Calculated properties

crystal  functional  result
gas-phase reaction Si(SiMe3)F3 → SiF3 + SiMe3  PBE0-D3(BJ)  Si-Si distance to the leaving ligand in the reactant 2.338 Å; Wiberg-Mayer bond order to the leaving group (total) 0.87; relaxed bond stiffness (inverse compliance) of the bond being cleaved 171 N/m; sum of Bader atomic charges over the leaving ligand in the reactant 0.61 e; vertical electronic dissociation energy (unrelaxed fragments) 360 kJ mol⁻¹
gas-phase reaction SiMe3(SiH3) → SiMe3 + SiH3  PBE0-D3(BJ)  Si-Si distance to the leaving ligand in the reactant 2.347 Å; Wiberg-Mayer bond order to the leaving group (total) 0.94; relaxed bond stiffness (inverse compliance) of the bond being cleaved 164 N/m; vertical electronic dissociation energy (unrelaxed fragments) 328 kJ mol⁻¹
gas-phase reaction SiH3(SiMe3) → SiH3 + SiMe3  PBE0-D3(BJ)  Si-Si distance to the leaving ligand in the reactant 2.347 Å; Wiberg-Mayer bond order to the leaving group (total) 0.94; relaxed bond stiffness (inverse compliance) of the bond being cleaved 164 N/m; vertical electronic dissociation energy (unrelaxed fragments) 328 kJ mol⁻¹